According to SG4, Ge2Te2Se (Cmc21) has a volume of 25 Å³ per atom.